{"compound": "O2 on Ru(0001) at an oxygen coverage of 3/4 ML", "method": "BEEF-vdW (Quantum ESPRESSO)", "dissociation barrier of O2 [eV]": 0.43, "dissociative adsorption energy of O2 [eV]": -2.91, "surface work function φ prior to O2 adsorption [eV]": 6.67}
{"compound": "phosphorus dopant replacing silicon at site 2 of atomic plane 2 (coordinated by 4 Si) at the interface between silicon and amorphous Ni0.50Si0.50, sample 2", "method": "HSE06 (VASP, unrelaxed, k points: 2)", "ΔE_seg (bulk reference) [eV]": -0.75, "change in electron Schottky barrier height [eV]": -0.554}
{"compound": "O migration along CH2–Si⁴⁺–CH2 (each CH2 substituting for O) at the Si(001)/SiO2 interface under +7.0% strain (model A, around site 10, Si–O–Si angles 134° and 118°)", "method": "r²SCAN (VASP, relaxed, arrangements: 3)", "total-energy change for the migration step [eV]": -0.440}
{"compound": "Σ5(210) boundary in copper modeled in a 2-fold cell with an interstitial oxygen impurity at site 1", "method": "DFT (r2SCAN)", "segregation energy normalized by the number of defects [eV]": -1.17, "GB energy [J/m^2]": 0.35, "excess volume [Å]": 0.550, "RA [fΩ m²]": 0.614}
{"compound": "P diffusion at the SiO2/Si(110) interface via Si²⁺-O-Si²⁺ (model A, across 24: ∠Si-O-Si = 146°)", "method": "hybrid DFT (HSE06)", "formation energy with the atom's chemical potential taken in crystalline Si [eV]": 3.95, "total-energy change for the migration step [eV]": 0.860, "E_mig [eV]": 1.09}
{"compound": "(11-22) Ru GB with O solute in interstitial void 2", "method": "DFT (r2SCAN)", "segregation energy normalized by the number of defects [eV]": -0.19, "GB energy [J/m^2]": 0.65, "excess volume [Å]": 0.462, "RA [fΩ m²]": 0.795}
{"compound": "Σ5(100) twist grain boundary in Cu with C at interstitial site 1", "method": "r²SCAN (CP2K, on a learned potential's structure, mesh ang: 44, transmission mesh ang: 220)", "RA [fΩ m²]": 0.489}
{"compound": "atomic oxygen on a +0.5% strained Cu(111) surface", "method": "HSE06 (VASP, free layers: 2, k points: 12, layers: 4)", "O adsorption energy at 1/4 ML coverage [eV]": -1.12, "adsorption energy of oxygen on increasing the coverage from 1/4 to 1/2 ML [eV]": 0.29, "change in surface work function upon adsorption of 1/4 ML [eV]": 1.28}